DFT results

DFT-r2SCAN predicts that K$_2$SnI$_4$ (potassium tin iodide) (C2/m) has a ΔE$_f$ of -1.2 eV/atom.